ordered Cd0.25Zn0.75S0.25Te0.75 (Pm)
functional: GGA-PBEsol
calculated maximum gap around the Fermi energy: 0.853 eV
calculated energy of the lowest unoccupied state relative to the highest occupied state: 0.853 eV

AuCuIn2Te4 (I-4), Cd substituting for Au, 1 in 5
functional: HSE
calculated maximum gap around the Fermi energy: 0.519 eV
calculated energy of the lowest unoccupied state relative to the highest occupied state: 0.000 eV

Y5ScN6 (C2/m), Hf substituting for Y (site 3 of 3), 1 in 15
functional: BLYP
calculated maximum gap around the Fermi energy: 0.200 eV
calculated energy of the lowest unoccupied state relative to the highest occupied state: 0.000 eV

Ag2 Sn1 Te4 Zn1 (I-42m)
functional: B3PW91
calculated maximum gap around the Fermi energy: 0.709 eV
calculated energy of the lowest unoccupied state relative to the highest occupied state: 0.709 eV

O8 Ti3 Zn2 (C2/m), neutral Li interstitial, 26 atoms/cell
functional: GGA-PBEsol
remark: doubtful: the moment doesn't fit the electron count, so bands are partly filled on this k-mesh
calculated maximum gap around the Fermi energy: 2.496 eV
calculated energy of the lowest unoccupied state relative to the highest occupied state: 0.000 eV

AuTlBr4 (C2/m)
functional: MN15-L
calculated maximum gap around the Fermi energy: 2.050 eV
calculated energy of the lowest unoccupied state relative to the highest occupied state: 1.054 eV

Ba2 La1 Nb1 O6 (C2/m), Bi on the Nb site, 1 out of 4
functional: optB88-vdW
calculated maximum gap around the Fermi energy: 2.462 eV
calculated energy of the lowest unoccupied state relative to the highest occupied state: 2.462 eV

Al1 As5 B2 Ga2 (R3m), neutral vacancy on the As sublattice (next to 3 Al and 1 Ga), 30 atoms/cell
functional: HSE
calculated maximum gap around the Fermi energy: 0.577 eV
calculated energy of the lowest unoccupied state relative to the highest occupied state: 0.000 eV

GeSb4S7 (P21/m), Pb substituting for Ge, 1 in 4
functional: HSE
calculated maximum gap around the Fermi energy: 1.548 eV
calculated energy of the lowest unoccupied state relative to the highest occupied state: 1.548 eV

La3 O6 Sc1 (Cmc21), P on the O site (site 1 of 4), 1 out of 24
functional: RS-DDH
calculated maximum gap around the Fermi energy: 2.621 eV
calculated energy of the lowest unoccupied state relative to the highest occupied state: 1.913 eV
total spin moment m_s of the cell: 1 μB
maximum atom-resolved spin moment: 0.453 μB

Hf1 Mg4 O8 Sn1 (F-43m)
functional: TASK
calculated maximum gap around the Fermi energy: 4.258 eV
calculated energy of the lowest unoccupied state relative to the highest occupied state: 4.258 eV

Cd3 Sb3 Tl2 (P-1), Se on the Sb site (next to 3 Cd and 1 Sb), 1 out of 12
functional: HSE
calculated maximum gap around the Fermi energy: 0.274 eV
calculated energy of the lowest unoccupied state relative to the highest occupied state: 0.000 eV

Al1 Br1 I2 (Cm), neutral vacancy on the Br sublattice, 36 atoms/cell
functional: DD-PBE0
calculated maximum gap around the Fermi energy: 2.982 eV
calculated energy of the lowest unoccupied state relative to the highest occupied state: 2.982 eV
total spin moment m_s of the cell: 1 μB
maximum atom-resolved spin moment: 0.319 μB

In4S3Se3 (Cm), Cl substituting for Se (site 2 of 3), 1 in 9
functional: HSE
calculated maximum gap around the Fermi energy: 1.600 eV
calculated energy of the lowest unoccupied state relative to the highest occupied state: 0.000 eV

ilmenite-type ZnGeO3 (R-3), Co substituting for Zn, 25% Co
functional: GGA-PBEsol
remark: doubtful
calculated maximum gap around the Fermi energy: 0.653 eV

Al2SSe2 (I41md)
functional: GGA-PBEsol
calculated maximum gap around the Fermi energy: 2.476 eV
calculated energy of the lowest unoccupied state relative to the highest occupied state: 2.476 eV